Simulation summary

formula; symmetry; functional; remark; result; lab value
trigonal Cu₂AlGaSe₄; P3̄m1; GGA-PBE; -; "D_calc 4.837 g/cm3; average nearest-neighbour interatomic distance 2.355 Å; lattice constant a 3.830 Å; c-axis lattice parameter 14.58 Å; average Se-site bond length (4 nearest neighbors) 2.520 Å"; -
orthorhombic Hf₃Ta₅N₈; Pmm2; GGA-PBEsol; -; "D_calc 14.97 g/cm3; average nearest-neighbour interatomic distance 2.193 Å; lattice constant a 3.005 Å; cell parameter along the b axis 10.99 Å; c-axis lattice parameter 5.214 Å; average Ta-site bond length (6 nearest neighbors) 2.198 Å"; -
hexagonal ZrMoTe₄; P6̄m2; rev-vdW-DF2; -; "D_calc 7.012 g/cm3; average nearest-neighbour interatomic distance 2.823 Å; lattice constant a 3.699 Å; c-axis lattice parameter 13.94 Å; average Te-site bond length (3 nearest neighbors) 2.823 Å"; -
cubic niobium dioxide; Pa3̄; DFT-LDA; -; "D_calc 6.657 g/cm3; average nearest-neighbour interatomic distance 2.042 Å; lattice constant a 4.995 Å; average Nb-site bond length (6 nearest neighbors) 2.042 Å"; NbO2 (I41/a): density = 5.9 g/cm³ (single crystal, 293 K)
cubic Ho₃ScN₄; Pm3̄m; GGA-PBEsol; not the ground state; "D_calc 9.363 g/cm3; average nearest-neighbour interatomic distance 2.364 Å; lattice constant a 4.728 Å; average Sc-site bond length (6 nearest neighbors) 2.364 Å"; -
YInBN3; I4mm; GGA-PBE; -; "D_calc 5.273 g/cm3; average nearest-neighbour interatomic distance 1.677 Å; lattice constant a 3.771 Å; c-axis lattice parameter 11.36 Å; average B-site bond length (6 nearest neighbors) 2.260 Å"; -
orthorhombic NaScZr₂O₆; Amm2; GGA-PBE; -; "D_calc 4.032 g/cm3; average nearest-neighbour interatomic distance 2.039 Å; lattice constant a 8.205 Å; cell parameter along the b axis 5.685 Å; c-axis lattice parameter 6.116 Å; average Sc-site bond length (5 nearest neighbors) 2.161 Å"; -
orthorhombic Mn₂Ni₂N; Cmmm; GGA-PBE; -; "D_calc 7.480 g/cm3; average nearest-neighbour interatomic distance 1.932 Å; lattice constant a 6.085 Å; cell parameter along the b axis 6.377 Å; c-axis lattice parameter 2.760 Å; mean radius of the first coordination shell around the nickel site 1.931 Å"; -
orthorhombic sodium hydroxide; Pbcm; GGA-PBEsol; -; "D_calc 2.305 g/cm3; average nearest-neighbour interatomic distance 1.443 Å; lattice constant a 3.092 Å; cell parameter along the b axis 6.001 Å; c-axis lattice parameter 6.211 Å; shortest distance between sodium and a neighbouring atom 2.351 Å"; NaOH (Cmcm): density = 2.03 g/cm³
trigonal MgZn₂SSe₂; P3m1; r²SCAN; -; "D_calc 4.197 g/cm3; average nearest-neighbour interatomic distance 2.414 Å; lattice constant a 4.009 Å; c-axis lattice parameter 9.811 Å; average Mg-site bond length (4 nearest neighbors) 2.478 Å"; -
WSi3C4; P3m1; r²SCAN; -; "D_calc 5.960 g/cm3; average nearest-neighbour interatomic distance 1.905 Å; lattice constant a 3.094 Å; c-axis lattice parameter 10.63 Å; average W-site bond length (4 nearest neighbors) 2.048 Å"; -
monoclinic Pt₂Co₂SiGe₃; Pm; GGA-PBE; -; "D_calc 10.61 g/cm3; average nearest-neighbour interatomic distance 2.399 Å; lattice constant a 5.404 Å; cell parameter along the b axis 3.569 Å; c-axis lattice parameter 6.119 Å; conventional unit cell angle β 90.27 deg"; -
tetragonal K₂HgSnCl₆; P4/mmm; GGA-PBE; -; "D_calc 3.132 g/cm3; average nearest-neighbour interatomic distance 2.881 Å; lattice constant a 5.469 Å; c-axis lattice parameter 10.82 Å; average Hg-site bond length (6 nearest neighbors) 2.703 Å"; -
trigonal Ga₂YBN₄; P3m1; rev-vdW-DF2; -; "D_calc 5.626 g/cm3; average nearest-neighbour interatomic distance 1.839 Å; lattice constant a 3.136 Å; c-axis lattice parameter 10.23 Å; average Y-site bond length (3 nearest neighbors) 2.166 Å"; -
monoclinic Cd₃Hg₃S₅Se; Cm; GGA-PBEsol; -; "D_calc 6.333 g/cm3; average nearest-neighbour interatomic distance 2.545 Å; lattice constant a 20.59 Å; cell parameter along the b axis 4.178 Å; c-axis lattice parameter 7.232 Å; conventional unit cell angle β 96.71 deg"; -
RuCuZn4; P6/mmm; GGA-PBE; -; "D_calc 8.562 g/cm3; average nearest-neighbour interatomic distance 2.518 Å; lattice constant a 4.202 Å; c-axis lattice parameter 5.406 Å; average Ru-site bond length (14 nearest neighbors) 2.750 Å"; -